Calculated properties

A neutral Al vacancy (next to 6 Al, 2 Au and 6 Pd) in Pd5AuAl6 [P2/m] (24-atom cell) was studied in DFT-HSE06, where its density of states within about 0.4 eV of the Fermi energy equals 0.267 states/eV per atom.
VW3CN3 [P3m1] was studied in DFT-PBEsol, where its density of states within about 0.4 eV of the Fermi energy equals 0.407 states/eV per atom.
Within MACE-MPA-0 (machine-learned potential), a neutral hydrogen interstitial (Hᵢ) in monoclinic Hf₃NbV₈ [Cm] (relative to the pure elements, supercell of 36 atoms) is found to have an energy of formation of -0.67 eV.
Within DFT-PBEsol, tetragonal Hf₂Ni [I4/mcm] is found to have a ΔEf of -0.35 eV/atom.
A 2D form of monoclinic PtSn₂V₂Se₁₀ [Cm] (layer count 2) was studied in DFT (LDA) (remark: not the ground state), where its E_vac − EF equals 5.65 eV.
Within DFT-PBEsol, a neutral missing tantalum atom (VTa) in tetragonal SrTaIr [P4/nmm] (supercell of 24 atoms) is found to have a density of states within about 0.4 eV of the Fermi energy of 0.804 states/eV per atom.
Within DFT-PBEsol, In2Se [P21/m] is found to have a lattice parameter a of 4.065 Å, a b lattice parameter of 6.008 Å, a unit-cell parameter c of 6.679 Å, a calculated density of 6.596 g/cc, a ⟨dNN⟩ of 2.863 Å and an average distance between Se and its 6 nearest neighbours of 2.913 Å. As measured, In2Se (phase not stated) has a density of 6.17 g/cm³.
Within HSE12s, Pt substituting for Ni in Fe2NiB2 [P4/mbm] (1 in 8) is found to have a density of states within about 0.4 eV of the Fermi energy of 0.218 states/eV per atom, a spin polarisation in the vicinity of the Fermi level of -44.41 %, a total magnetic moment per cell of 47.47 Bohr magnetons and a largest atomic spin magnetic moment of 3.044 Bohr magnetons.
Within DFT-PBEsol, tetragonal LaPtAlSi₂ [I4mm] is found to have a V/N of 18.7 Å3/atom.
A cadmium-for-nickel substitution (CdNi) in tetragonal FePt₂Ni [P4/mmm] (12.5% Cd doping) was studied in DFT-r2SCAN, where its density of states within about 0.4 eV of the Fermi energy equals 0.638 states/eV per atom, its spin polarisation in the vicinity of the Fermi level equals -59.92 %, its total magnetic moment per cell equals 40.21 Bohr magnetons and its largest atomic spin magnetic moment equals 3.509 Bohr magnetons.
orthorhombic ZrF₄ [Ccce] was studied in r²SCAN+D3(BJ)-ATM (remark: doubtful), where its average electron effective mass equals 3.49 m0.
A tungsten-for-indium substitution (WIn) in InAs (1/16 substitution) was studied in DFT-r2SCAN, where its substitutional energy equals 3.38 eV.